DFT results

compound	space group	system	expt.	functional	remark	result
HfLaLiO6Ti	F-43m	-	-	DFT (PBEsol)	-	calculated smallest direct gap 2.386 eV
Ta2Al	P42/mnm	on the lattice of V2Al	-	DFT (PBE)	-	density of states within about 0.4 eV of the Fermi energy 0.548 states/eV per atom
HfGeO4	Cmmm	-1.5% biaxial strain in the (001) plane	-	HSE06@PBE	-	calculated smallest direct gap 3.623 eV
rutile HfO2	-	-	HfO2 (monoclinic, P21/c): band gap 5.8 eV	DFT (PBE)	-	calculated energy band gap 4.02 eV
ordered Rb0.5K0.5Cl	P4/mmm	uniaxial ε_[001] = -2.4%, ε_⊥ = 0	-	DFT (PBE)	without LO-TO splitting	highest phonon wavenumber at q = 0 (without LO–TO splitting) 177 cm-1
I6PbSn	R3	uniaxial strain ε = -2.4% along [11-20]	-	r²SCAN+D3(BJ)	-	c-axis lattice parameter 20.25 Å; calculated density 5.386 g/cc; mean nearest-neighbour distance 2.928 Å; minimum first-shell distance around I 2.883 Å; distance from I to its farthest first-shell neighbor 3.242 Å; average Poisson strain 0.750 %
AgAl	P213	-	-	PET-OMAD-S (machine-learned potential)	without LO-TO splitting	highest phonon wavenumber at q = 0 (without LO–TO splitting) 286 cm-1
O6Pb2SbSc	P4/mmm	+3.6% biaxial (100) strain at constant perpendicular cell length	-	DFT (r2SCAN)	-	conduction-band effective mass 0.33 m_e
B2NP	P3m1	-	-	GW (G0W0@PBE)	-	calculated smallest direct gap 1.890 eV
C2N3V2W3	Pm	(001)-plane biaxial strain: +1.5%	-	DFT (r2SCAN)	-	density of states within about 0.2 eV of the Fermi energy 0.197 states/eV per atom
Ga4InN5	R-3m	-	-	DFT (r2SCAN)	doubtful	directional harmonic mean hole mass ⟨1/m_h*⟩⁻¹ 0.666 m_e
HfSnSe4	Cmmm	-	-	WC	-	density of states within about 0.2 eV of the Fermi energy 0.187 states/eV per atom